r²SCAN with HSE06 band edges predicts that V on Bi's site in Bi4V2O11 (space group P-1) (site 2i at 0.26 0.09 0.35) (remark: further charges may be stable) has a unpaired electrons (charge +2) of 0.00, a unpaired electrons (charge +1) of 1 and a unpaired electrons (charge 0) of 2.

r²SCAN with HSE06 band edges gives a Pdᵢ center in cubic O₃Y₂ (remark: further charges may be stable) a unpaired electrons (charge +4) of 0.00, a unpaired electrons (charge +3) of 1, a unpaired electrons (charge +2) of 0.00, a unpaired electrons (charge +1) of 1, a unpaired electrons (charge 0) of 0.00 and a unpaired electrons (charge -2) of 0.00.

r²SCAN with HSE06 band edges gives a Cl_{O} center in MgO₁₀P₂Ti₂ (space group P2₁/c) (atomic position 4e: 0.23, 0.16, 1.0) (remark: further charges may be stable) a unpaired electrons (charge +1) of 0.00 and a unpaired electrons (charge 0) of 1.

r²SCAN with HSE06 band edges gives an Al_{Mg} center in HgMg₃S₄ (space group Pmn2₁) (on the 2a site, fractional coordinates 0, 0.17, 0) (remark: further charges may be stable) a unpaired electrons (charge +1) of 0.00 and a unpaired electrons (charge 0) of 1.

r²SCAN with HSE06 band edges gives V on Y's site in Cs3Y(PO4)2 (space group P21) (site 2a at 0.16 0.15 0.66) a unpaired electrons (charge +2) of 0.00, a unpaired electrons (charge +1) of 1, a unpaired electrons (charge 0) of 2 and a unpaired electrons (charge -1) of 3.

r²SCAN with HSE06 band edges predicts that N on O's site in Ca2Ta2O7 (space group C2/m) (site 2c at 0 0 0.5) (remark: further charges may be stable) has a unpaired electrons (charge +3) of 0.00, a unpaired electrons (charge +2) of 1, a unpaired electrons (charge 0) of 1 and a unpaired electrons (charge -1) of 0.00.

r²SCAN with HSE06 band edges gives a Rh_{Ti} center in rutile (O₂Ti) (remark: further charges may be stable) a unpaired electrons (charge +1) of 2, a unpaired electrons (charge 0) of 1, a unpaired electrons (charge -1) of 0.00 and a unpaired electrons (charge -2) of 1.

r²SCAN with HSE06 band edges predicts that Nb on Hf's site in HfSnO4 (space group Cmmm) (remark: further charges may be stable) has a unpaired electrons (charge +1) of 0.00 and a unpaired electrons (charge 0) of 1.